Calculated properties

* CuLa2SbS5 (space group #62): r2SCAN+rVV10 V/N 22.0 Å3/atom
* FeW2B2 (space group #71): r²SCAN (remark: the magnetic order is undecided) largest local moment 1.61 μ_B, saturation magnetisation μ_0M_s 0.00 T, unsigned degree of spin polarisation at E_F 0.00 %, E(lowest non-FM order) − E(FM) -2 meV per magnetic atom